Computed values

With DD-r²SCAN, we obtain for Ta_Si in 4H-SiC (quasi-cubic Si site, spin moment 0 μB in charge state +1 and 1 μB in charge state 0) (remark: such values missed their lab check) a relaxation energy (charge +1, from the geometry of charge 0) of 0.39 eV, a Huang Rhys factor (charge +1, from the geometry of charge 0) of 9.9, an effective phonon energy (charge +1, along the +1/0 configuration coordinate) of 32 meV, a relaxation energy (charge 0, from the geometry of charge +1) of 0.34 eV, a Huang Rhys factor (charge 0, from the geometry of charge +1) of 9.2 and an effective phonon energy (charge 0, along the +1/0 configuration coordinate) of 30 meV.
Calculations on substitutional In on the Si site at a stacking fault on the (110) plane in tetragonal molybdenum silicide MoSi2 (space group I4/mmm, No. 139) (1/4[1-11] translation across the fault plane) with r2SCAN meta-GGA yield a Bader charge of In (on the site nearest the fault plane) of 0.29 e, a distance from In to its nearest atom (on the site nearest the fault plane) of 2.65 Å, a Bader charge of In (far from the fault) of 0.29 e, a distance from In to its nearest atom (far from the fault) of 2.643 Å and a relaxation volume (far from the fault) of 9.4 Å³.
Calculations on an O atom (bonded to 1 In and 3 Zn; 2.63 Å from the defect) at an O vacancy holding two H (charge 0; as two H on metals; the missing O was bonded to 3 Ga; nearest metals Ga at 1.6 Å, Ga at 2.1 Å, Ga at 2.8 Å, Ga at 2.9 Å and Zn at 3.3 Å) in InGaZnO4 quenched into the amorphous state at 3 K ps⁻¹ with r2SCAN meta-GGA (remark: such values missed their lab check; a learned potential made the glass; includes a lasting rearrangement of the glass) yield a quadrupole coupling C_Q of ¹⁷O of -1.53 MHz and a field-gradient asymmetry η of 0.71.
Calculations on an In atom (neighbours O at 2.04, 2.12, 2.18, 2.27 and 2.27 Å; nearest metal Ga at 3.03 Å; 2.42 Å from the defect) at an O vacancy (charge +1; the missing O was bonded to 2 In and 1 Ga; nearest metals Ga at 1.8 Å, In at 2.1 Å, In at 2.4 Å, In at 2.8 Å and Ga at 3.4 Å) in amorphous indium gallium zinc oxide with an atomic ratio of In:Ga:Zn = 2:1:1 with HSE06 on r²SCAN geometries (remark: not checked against measurements; a learned potential made the glass; this method's Ga and In couplings were 30 to 70% too small in two measured radicals; the isotropic part lacks core polarization; this form is never the stable one in HSE06) yield an isotropic ¹¹⁵In hyperfine coupling of 77.1 MHz, a principal ¹¹⁵In hyperfine value (smallest in size) of 72.7 MHz, a principal ¹¹⁵In hyperfine value (middle in size) of 73.8 MHz and a principal ¹¹⁵In hyperfine value (largest in size) of 84.9 MHz.
With PBEsol on HSE06 geometries, we obtain for the C_i-N_i associate in Si (charge 0, spin 1/2, about Cs symmetry, nucleus: Si with 4 Si at 2.32 to 2.36 Å, 3.36 Å from the atom with the most spin, mean of 2 alike) a net spin on the atom (in its Voronoi cell) of 0.032 electrons.
Calculations on the reaction HCS(g) + e⁻ → CH⁺(g) + S(g) + 2e⁻ with CCSD(T)//ωB97X-D3(BJ) (remark: not checked against measurements) yield a thermochemical threshold energy at 0 K of 16.52 eV.
Calculations on half-Heusler YAuPb (r2SCAN lattice parameters and atomic positions) with DFT (PBEsol) (remark: its Fermi surface is small, so slight doping could change this greatly; it has a gap, or nearly one, in some functional, so may be no metal) yield a mean Fermi velocity of 2.49 ×10⁵ m/s.
With r²SCAN+rVV10 on rev-vdW-DF2 geometries, we obtain for an ordered monolayer of the phosphonic acid C4H11O3P (R-PO(OH)2 → RPO3* + H2, R = butyl) on clean Ru(0001) single-crystal surface (molecular coverage 4.54 nm⁻², 2 per periodic cell) (remark: not checked against measurements) a reaction energy per molecule (from the uncoated surface and the gas, negative if favourable) of -2.42 eV and a work function of the uncoated surface of 5.16 eV.
Calculations on cyclo[C(CH3)(SiH)CHCHCHCH]* → MeCp* + SiH* on Si-terminated PtSi(011) (b < a < c) with rev-vdW-DF2 (remark: not checked against measurements) yield a reaction energy (each species adsorbed separately) of 0.13 eV.
With r²SCAN on r²SCAN+rVV10 geometries, we obtain for the reaction Si-O + H2O → Si-OH + H-O of one molecule with one Si-O bond in fluorinated silica glass (SiOF) at 7 at.% F (simulated as Si36F8O68) (for one representative 1.62 Å Si–O bond, attacked Si coordinated by 4 O, leaving O by 2 Si, Si–O–Si angle 135°) (remark: the same calculation in r2SCAN+rVV10 missed its lab check on reaction energies; the glass is a bond-switching model) a reaction energy (from the free gas and the empty glass, negative if favourable) of 0.55 eV.
Calculations on the band of the skeletal bend at CH bonded to two C and Hf (mixed with the skeletal bend at Hf bonded to six C and four O; bend of CH bonded to two C and Hf; the higher in wavenumber of 2 such; one mode per cell) at the reacting site after the step O-H* + Hf(MeCp)2Me(OMe) → O-Hf(MeCp)2(OMe)* + CH4 on OH-terminated α-Al2O3(0001) with 15.3 bridging OH nm⁻² (1.4 nm² supercell) with r²SCAN+rVV10 (remark: not checked against measurements; the product may have lower forms) yield an infrared intensity (per cell, field normal to the surface) of 0.1 km/mol.
With r2SCAN meta-GGA, we obtain for a Ga atom (bonded to 5 O; to 4 O without the defect; 3.36 Å from the defect) at an O vacancy holding one H (charge -1; as H on metal; the missing O was bonded to 2 In, 1 Ga and 1 Zn; nearest metals In at 1.8 Å, In at 1.9 Å, In at 2.7 Å, In at 3.3 Å and Ga at 3.6 Å) in amorphous In-Ga-Zn oxide (In:Ga:Zn = 5:1:3) (remark: such values missed their lab check; a learned potential made the glass; it may ionize in a larger cell; metals trap two of the electrons, and in HSE06 such forms are almost never as stable as charge +1) a quadrupole coupling C_Q of ⁷¹Ga of 11.2 MHz and a field-gradient asymmetry η of 0.89.